DFT results

1. an N vacancy near the interface of Si3N4 on GaN(1-100), 0.5 Å into the GaN from interface 2, at a site bonded to 3 Ga + 1 Si: HISS (remark: one site in one model; includes a wider rearrangement of the stack; involves a charge at which the stack's own anions bond to each other; not converged with the cell's size; the same calculation in HSE06 missed its lab check) effective Hubbard correlation energy U of the defect at charge +2 -1.07 eV
2. amorphous Sc2O3, one H2 molecule, at one cell's lowest site, centred 1.95 Å from the nearest atom of the undisturbed glass, closest contact H to O 1.85 Å: r2SCAN+rVV10 (remark: not checked against measurements; a learned potential made the glass; bonds of the glass change; for the intact gas, which may also react with the glass) solution energy E_sol (gas-phase reference, negative = bound) 0.67 eV, zero-point vibrational energy (ZPVE) correction to the solution energy 0.19 eV
3. pristine Ir(111), O atom (in CO; bonded to C) of the adsorbed product of the step W(CO)6 → W(CO)5* + CO*, coverage 0.98 per nm²: r2SCAN+rVV10 (remark: the product may have lower forms) O–C bond length 1.15 Å, vertical offset Δz from the highest non-H atom of the pre-adsorption surface 3.2 Å
4. a free-standing (111) film of 6 cation layers cut from polar orthorhombic (Pca21) HfO2, polar axis c, with 1 × (OH⁻ added on the positive face and H⁺ added on the negative face), doped with 1 La for Hf and 1 interstitial H per 45 Å² cell, dopants in the outermost cation layer at the polarization's negative face: PBEsol on r2SCAN+rVV10 geometries (remark: the same calculation in r2SCAN+rVV10 missed its lab check) E_seg vs. slab center (negative favors segregation) -2.171 eV per La
5. H atom transfer from adsorbed CH3NH2 to the Al-terminated NiAl(100) surface, leaving CH3NH*: harmonic transition-state theory on optB88-vdW//rev-vdW-DF2 (remark: the same calculation in rev-vdW-DF2 missed its lab check on barriers) log10(k_f/s⁻¹) at 200 °C 6.8, log10(k_f/s⁻¹) at 300 °C 7.9, log10(k_f/s⁻¹) at 400 °C 8.7, log10 of the site-normalized backward rate constant in s⁻¹ at unit coverages, 300 °C -1.5, reactive sticking coefficient at 300 °C (log10) 0.0
6. ZnMgSe2 in P-4m2, K dopant on a Zn site, an ordered alloy, with the pure elements as reservoirs: rev-vdW-DF2 with HSE06 band edges (remark: not converged with the cell's size; not checked against measurements) formation energy with the Fermi level at midgap 1.02 eV, stable charge state q at midgap E_F -1 e
7. beta-Ga2O3 (010) (clean surface), surface Ga atom (bonded to 3 O, and to O of the adsorbate; 0.1 Å below the adsorbate-free surface's top heavy atom) beside the adsorbed product of the step H2O → OH* + H* (H2O dissociates at a bond to H), coverage 0.73 per nm²: r2SCAN ΔSCF on r2SCAN+rVV10 geometries (remark: its lab check passed, but had no case like this; the surface is metastable, as it has a lower form; its calibration, in a metal, may not carry over; the product may have lower forms) E_B(Ga 2p3/2) (adsorbate-free surface E_vac = 0, calibrated to one experimental line) 1123.87 eV
8. TiSi2 in Fddd, interstitial Cd: DFT-r2SCAN (remark: not checked against measurements; it pushes an atom of Si off its site) solution energy of Cd relative to bulk Cd 4.36 eV
9. bare Rh(111), ordered monolayer of the alcohol C8H18O (R-OH → RO* + ½ H2, R = octyl): rev-vdW-DF2 (remark: this kind of calculation missed its lab check) energetically most favorable coverage on a per-molecule basis (out of 4.02, 4.6 and 5.36) 4.02 molecules/nm²
10. H-covered GaN(000-1), reaction SiH2Cl2(g) + H* → SiH2Cl* + HCl(g) (exchange with a surface group; the molecule's Cl atom bonds to the surface group's H atom, and the rest of the molecule stays on the surface) at a surface N atom, H on three top atoms in four, 1.05 nm² cell: r2SCAN+rVV10 change in zero-point energy on adsorption, before reaction 0.05 eV, change in zero-point energy from the separated reactants to the separated products -0.13 eV
11. Mn on the Al sublattice at the Σ7 (321)[-111] symmetric tilt GB of CsCl-ordered RuAl, substituting for Al 2.3 Å from the boundary plane, one solute atom per 1.00 nm²: DFT-r2SCAN (remark: not checked against measurements) solute binding energy relative to a substitutional site in bulk RuAl, negative if bound 0.04 eV
12. otherwise hydrogen-terminated Ge(001) 2x1 surface, reaction GeCl4(g) → GeCl3* + Cl* (dissociative adsorption; GeCl3 goes to the Ge atom and Cl to the Sn atom) at the two atoms of one dimer (bare Ge and bare Sn), 2.56 nm² cell: r2SCAN+rVV10 change in zero-point energy on adsorption, before reaction 0.01 eV
13. a-GaZnO (Ga:Zn = 1:1), Ga atom (bonded to 4 O at 1.82 to 1.89 Å) (the higher in coupling of 2 such), defect-free, quenched sample 6: r2SCAN with semicore states (remark: such values missed their lab check; a learned potential made the glass) C_Q (e²qQ/h) of ⁷¹Ga 17.3 MHz
14. zinc-blende GaAs in F-43m, Ti dopant on a Ga site, charge -1, spin 1, about Td symmetry: DFT-HSE06 net spin magnetization summed over all As sites 0.12 electrons, net spin magnetization summed over all Ga sites 0.15 electrons, net spin magnetization summed over all Ti sites 1.73 electrons
15. 2×1-reconstructed, hydrogen-passivated silicon (001) surface under −3.0% epitaxial strain, neutral S atom on Si's site, 2.22 nm² cell: r2SCAN+rVV10 (remark: a carrier lies partly on the slab's underside; includes a rearrangement of the surface) change in the cell's outward dipole (with S in the top atomic layer, from the slab with S in the ninth atomic layer) -0.04 e Å, change in the cell's outward dipole (with S in the second atomic layer, from the slab with S in the ninth atomic layer) -0.23 e Å, change in the cell's outward dipole (with S in the third atomic layer (under a dimer row), from the slab with S in the ninth atomic layer) -0.20 e Å
16. h-BN monolayer, reaction H2O → OH* + H* (dissociative adsorption), 1.35 nm² cell: r2SCAN+rVV10 TS bond length of the new H-N bond 1.21 Å, TS bond length of the new O-B bond 1.62 Å, saddle-point distance R(H···O) of the bond broken in the reaction 1.34 Å, lower limit for the imaginary reaction-coordinate frequency of the activated complex 1066 cm⁻¹
17. beta-Ga2O3 (C2/m) containing 1.6×10²¹ rhenium atoms per cubic centimeter in place of 4.17% of its gallium atoms, periodic array of neutral dopants, site beside 6 O, at the undoped r2SCAN lattice, site symmetry m, no spin-orbit coupling: TASK on r2SCAN geometries (remark: not checked against measurements; dopant states pin the Fermi level, so the carrier count is an estimate) magnetic moment per impurity atom 2.04 μ_B, spin magnetic moment at the Re site 1.77 μ_B, spin magnetic moment on the atoms coordinating Re 0.05 μ_B
18. surface step H2* → 2 H* over mixed Al/Sc-terminated Al3Sc(111) carrying 8.6 Cl per nm², 1.16 nm² cell: r2SCAN+rVV10//rev-vdW-DF2 (remark: not checked against measurements) reaction energy at infinite separation of the adsorbed species -0.72 eV
19. indium-doped ZrO2 in the polar Pca2_1 phase, In on 6.25% of cation sites with compensating V_O on 1.56% of O sites, (111) film at -2% biaxial strain, one quasi-random Zr30In2O63 cell, uniform polarization reversal with oxygen crossing the cation planes, through Pbcm: DFT (LDA) (remark: not checked against measurements) polarisation switching barrier 126.7 meV per formula unit, reaction energy of polarization switching, E_final − E_initial, without dopant rearrangement 8.4 meV per formula unit, P_s = ΔP/2 along the c axis 67.0 μC/cm2
20. SiH2I2 adsorbed on Co/Si-terminated CoSi(100) precovered with 1.3 iPr-amd per nm², 1.56 nm² cell, iPr-amd: N,N'-diisopropylacetamidinate: optB88-vdW//rev-vdW-DF2 (remark: the same calculation in rev-vdW-DF2 missed its lab check on clean surfaces; an adsorbate has partly split; an adsorbed state may be short-lived; it may split as it lands; the clean surface's cell may differ in width) change in adsorption energy relative to the clean surface (positive = weaker binding) 0.30 eV
21. Mo3Si in Pm-3n, vacancy-assisted Mn migration, on Mo's site, paired with a vacancy of Mo: DFT-r2SCAN Bader charge of Mn in the lowest-energy configuration 0.55 e, Mn magnetic moment in the lowest-energy configuration 3.38 μ_B, relaxation volume Ω_rel of the lowest-energy state -6.7 Å^3, shortest Mn-Si distance in the lowest-energy state 2.59 Å, shortest Mn-Mo distance in the lowest-energy state 2.64 Å
22. 2H-stacked WSe2 (P63/mmc) in which molybdenum substitutes for 4.17% of the tungsten atoms (impurity density 6.7×10²⁰ cm⁻³), bulk layered crystal, periodic array of neutral dopants, at the undoped r2SCAN+rVV10 lattice, no spin-orbit coupling: TASK on r2SCAN+rVV10 geometries (remark: not checked against measurements) VBM energy of the doped crystal relative to the pristine VBM, after alignment at the host cores -0.004 eV, valence-band-edge spectral weight after doping 100 %, Mo character of the VBM 4.1 %, dopant-induced CB edge shift (host-core reference) -0.013 eV, unfolded weight at the conduction band edge E_c 98 %, proportion of the CBM wavefunction residing on Mo 11 %
23. 4H-SiC, defect pair of C on the Si site and C on the Si site, 4H polytype, charge +2, on the Si site with 4 C at 1.88 to 1.89 Å, atom: C with 4 C at 1.49 to 1.85 Å, part of the defect: HSE06 ΔSCF on r2SCAN geometries (remark: such values missed their lab check) C 1s binding energy minus its site-averaged value in the defect-free lattice 4.53 eV
24. non-crystalline In–Ga–Zn oxide with [In]:[Ga]:[Zn] = 2:3:1, Zn atom (neighbours O at 1.89, 1.95, 1.98 and 2.30 Å; nearest metal Ga at 3.00 Å), defect-free, quenched sample 5: LAK ΔSCF on r2SCAN geometries (remark: not checked against measurements; a learned potential made the glass) ΔE_B(Zn 2p) with respect to the pristine-film Zn average -0.09 eV